At the r2SCAN level, an O atom (bonded to 2 In and 1 Zn at 1.89 to 2.23 Å) in low-density amorphous structure of InGaZnO<sub>4</sub> at 4.75 grams per cubic centimetre (defect-free, melt-quenched sample 6) (remark: such values missed their lab check; a learned potential made the glass) shows a quadrupole coupling C_Q of ¹⁷O of 5.15 MHz and a field-gradient asymmetry η of 0.62.

At the harmonic transition-state theory on r2SCAN+rVV10//rev-vdW-DF2 level, the H-transfer step from adsorbed CH<sub>2</sub>CCHCCH<sub>2</sub> to the Mo(111) surface, CH<sub>2</sub>CCHCCH<sub>2</sub>* → CH<sub>2</sub>CCHCCH* + H* (remark: the same calculation in rev-vdW-DF2 missed its lab check on barriers) shows a log10 of the forward rate constant in s⁻¹ (200 °C) of 10.5, a log10 of the forward rate constant in s⁻¹ (300 °C) of 10.9, a log10 of the forward rate constant in s⁻¹ (400 °C) of 11.2 and a log10 of the backward rate constant in s⁻¹ (300 °C, per site at unit coverages) of 5.6.